Computed values

| crystal | system | functional | remark | VBM weight on layer 6 from the bottom [%] | CBM energy at the K point referenced to the top-surface vacuum level [eV] | layer-projected weight of the conduction band minimum (CBM) on layer 1 from the bottom [%] | layer-projected weight of the conduction band minimum (CBM) on layer 2 from the bottom [%] | layer-projected weight of the conduction band minimum (CBM) on layer 3 from the bottom [%] | layer-projected weight of the conduction band minimum (CBM) on layer 4 from the bottom [%] |
|---|---|---|---|---|---|---|---|---|---|
| AbA-BcB-AbA-BcB-CaC-BcB-stacked 6L MoS2 | bottom-up stacking notation, uppercase anions | r²SCAN+rVV10 | not checked against measurements | 8 | -4.445 | 0.00 | 0.00 | 100 | 0.00 |